Computed values

When AgCuNa2Se2 (No. 187) is calculated with HSE06, the ΘD (elastic) is 215.6 K.